{"formula": "ilmenite magnesium titanium trioxide", "case": "interstitial magnesium", "xc": "r2SCAN with HSE06 band edges", "remark": "further charges may be stable", "ZPL energy for hole capture by the 0 charge state [eV]": 4.23, "relaxation energy E_rel (hole capture, initial charge 0) [eV]": 0.50, "mean energy of the phonons coupled to hole capture by a centre of charge 0 [meV]": 72, "Huang–Rhys factor S (lower bound, hole capture, q = 0)": 6.9, "classical NMP hole-capture barrier (initial charge state 0) [eV]": 6.97, "PL band maximum ħω_max for radiative capture of a VBM hole in charge state 0 [eV]": 3.73}
{"formula": "InAsS3", "sg": "Pnma", "case": "Se on As's site, in the growth that favours it most", "xc": "r2SCAN+rVV10 with HSE06 band edges", "energy of formation for net charge +1 with the electron chemical potential at the VBM [eV]": 0.05, "energy of formation for net charge 0 with the electron chemical potential at the VBM [eV]": 0.79, "energy of formation for net charge -1 with the electron chemical potential at the VBM [eV]": 1.78}
{"formula": "AgZn2InS4", "sg": "I-42m", "case": "Zn vacancy", "xc": "r2SCAN with HSE06 band edges", "remark": "further charges may be stable", "unpaired-spin count for q = +2": 0.00, "unpaired-spin count for q = 0": 0.00, "unpaired-spin count for q = -1": 1, "unpaired-spin count for q = -2": 0.00}
{"formula": "tetradymite-type Bi2TeSe2", "case": "fluorine at the selenium position, growth conditions giving the lowest defect formation energy", "xc": "r2SCAN+rVV10 with HSE06 band edges", "remark": "further charges may be stable", "energy of formation for net charge +1 with the electron chemical potential at the VBM [eV]": -0.02, "energy of formation for net charge -1 with the electron chemical potential at the VBM [eV]": 2.24}
{"formula": "gallium monoarsenide", "case": "gallium on the arsenic site next to gallium on the arsenic site", "xc": "r2SCAN meta-GGA", "E_b (positive if bound) for (Ga_As-Ga_As)^+1 from Ga_As^0 + Ga_As^+1 [eV]": 0.63, "E_b (positive if bound) for (Ga_As-Ga_As)^0 from Ga_As^0 + Ga_As^0 [eV]": 0.69, "E_b (positive if bound) for (Ga_As-Ga_As)^-1 from Ga_As^-1 + Ga_As^0 [eV]": 0.73, "E_b (positive if bound) for (Ga_As-Ga_As)^-2 from Ga_As^-1 + Ga_As^-1 [eV]": 0.57}
{"formula": "strontium magnesium molybdenum oxide", "sg": "I4/m, No. 87", "case": "missing oxygen atom, Wyck. 8h, x/a = 0.22, y/b = 0.29, z/c = 0", "xc": "r2SCAN with HSE06 band edges", "remark": "further charges may be stable", "E(+2/+1) - E_VBM [eV]": 2.56, "E_CBM - E(+2/+1) [eV]": 0.98}
{"formula": "ordered AlSb0.25As0.75(210) surface", "sg": "P-43m, No. 215", "case": "Al termination above SbAs, from the bulk band edges", "xc": "HSE06 hybrid DFT", "conduction band minimum below the vacuum level [eV]": 3.93}
{"formula": "ScMgCo4", "sg": "F-43m", "case": "(110) surface, ending in half a plane of Co over ScMgCo2", "xc": "r2SCAN meta-GGA", "half the trace of the surface stress tensor (tensile positive) [N/m]": 1.1}
{"formula": "Sc2TeS2", "sg": "Immm", "case": "N on Te's site, in the growth that favours it most", "xc": "r2SCAN+rVV10 with HSE06 band edges", "energy of formation for net charge 0 with the electron chemical potential at the VBM [eV]": 3.23, "energy of formation for net charge -1 with the electron chemical potential at the VBM [eV]": 3.25}
{"formula": "MgZn2As2O8", "sg": "P21/c, No. 14", "case": "silicon at the arsenic position", "xc": "HSE06 hybrid DFT", "E(0/−1) - E_VBM [eV]": 1.39, "E_CBM - E(0/−1) [eV]": 3.50}
{"formula": "zircon-type ZrSiO4", "case": "hafnium hopping between interstitial positions, q=+4", "xc": "HSE06 hybrid DFT", "barrier to migration in the [0 0 1] direction [eV]": 1.28}
{"formula": "Hf8C5N3(10-11) surface", "sg": "R-3m, No. 166", "case": "a half layer of Hf termination above C3N and, on the other side, a half layer of Hf termination above C2N2", "xc": "r2SCAN meta-GGA", "mean specific surface energy [J m⁻²]": 3.63, "average isotropic surface stress (positive = tensile) [N/m]": 0.0}